DFT results

- wurtzite GaN (P6_3mc), defect pair of a Ga vacancy and Si replacing Ga, charge 0, spin 1, about C1 symmetry, nucleus: Ga with 4 N at 1.93 to 1.95 Å, 3.89 Å from the atom with the most spin, mean of 2 alike: HSE06 (remark: the ground state is unsure) ⁶⁹Ga quadrupole coupling constant 11.9 MHz, asymmetry parameter η 0.12, Voronoi atomic spin population ρ -0.005 electrons, spin-up minus spin-down s occupation in the atom's PAW sphere -0.006 electrons, PAW-sphere p spin population of the atom -0.011 electrons, d contribution to the site's PAW-sphere spin magnetisation 0.009 electrons
- Ga1 In1 O4 Zn1 (P2/m), Sb replacing Ga, Ga and Zn ordered in rows, charge +1, spin 1/2, about Cs symmetry, nucleus: Ga with 4 O at 1.87 to 1.91 Å, 3.28 Å from the atom with the most spin: PBEsol on HSE06 geometries (remark: this charge is never the stable one) ⁶⁹Ga quadrupole coupling constant -11.0 MHz, Voronoi atomic spin population ρ 0.006 electrons
- β-Ga2O3 (C2/m), defect pair of a native O interstitial and Al replacing Ga, charge -1, spin 1/2, on the Ga site with 6 O at a mean 2.00 Å, about C1 symmetry, nucleus: Ga with 5 O at 1.87 to 2.00 Å, 2.0 Å from the atom with the most spin: PBEsol on HSE06 geometries (remark: this charge is never the stable one) ⁶⁹Ga quadrupole coupling constant -16.6 MHz, Voronoi atomic spin population ρ -0.007 electrons